Calculated properties

Task: estimate the DFT-PBEsol result for Hf2AlN3 (Immm).
Answer: formation energy -1.5 eV/atom

Task: estimate the DFT-r2SCAN result for Rb2SeCl4IBr (I4mm).
Answer: calculated band gap 2.0 eV

Q: What does DFT-r2SCAN give for rhombohedral BaBiO3 (ε_biax = +1.5% in the (11-20) plane) (remark: doubtful: the cells may differ in a second way, such as a distortion that only some of them made, so their differences needn't come from the stated change)?
A: The lowest optical phonon at the zone centre (negative if imaginary) is 53.70 cm⁻¹.

Q: What does DFT-r2SCAN give for NbOsSb (F-43m)?
A: The hole mass (harmonic mean over directions) is 0.521 m_e.

Task: estimate the SG4 result for Nb6TiPt (Pm-3).
Answer: formation energy -0.2 eV/atom

Q: What does DFT-PBEsol give for YCuSSe (P3m1)?
A: The lowest optical phonon at the zone centre (negative if imaginary) is 88.55 cm⁻¹, the mean lattice thermal conductivity at 300 K is 4.490 W/(m K), the lattice thermal conductivity across the c axis at 300 K is 5.032 W/(m K), the lattice thermal conductivity along the c axis at 300 K is 3.408 W/(m K) and the mean lattice thermal conductivity at 300 K with a single isotope of each element is 4.514 W/(m K).

Task: estimate the DFT-r2SCAN result for Na2H2Cl3F (Pm) (remark: doubtful).
Answer: hole mass (harmonic mean over directions) 2.511 m_e

Task: estimate the LAK result for zincblende BeSe.
Answer: volume 18 Å³/atom